Simulation summary

According to SevenNet-l3i5 (machine-learned potential), HfVRuNi [#99] has a lowest ω_opt(Γ) (< 0 if imaginary) of 77.81 cm-1.
According to SevenNet-l3i5 (machine-learned potential), Ti3Ag3Co2 [#166] has a lowest ω_opt(Γ) (< 0 if imaginary) of -136.4 cm-1.